Calculated properties

When Zr3Ge in P42/n is calculated with r2SCAN, the ratio of the second-largest to the largest principal plasma energy is 0.76, the solar absorptivity of a planar surface is 44 %, the visible light transmittance of a film 10 nm thick is 27 %, the localised surface plasmon Q factor (−ε_1/ε_2) for 633 nm light is 0.046, the reflectance (633 nm) is 54 % and the difference in %R between polarizations (λ = 633 nm) is 1 points.